formula & symmetry & system & functional & result \\
\hline
Co$_{2}$MnSi & P4/mmm & double counting: fixed, bands: r2scan, kelvin: 600 & r²SCAN+DMFT at 600 K with a fixed double counting & magnetic ions' share of the states at the poorer edge of the gap by DMFT, taken as 0 if there is no gap or a wide band sets it 0.00 %; mean lasting moment of the Mn atoms by DMFT 3.20 μB \\
Co$_{3}$FeGe & Cmcm & - & PBEsol+DMFT at 600 K with a fixed double counting & magnetic ions' share of the states at the poorer edge of the gap by DMFT, taken as 0 if there is no gap or a wide band sets it 0.00 % \\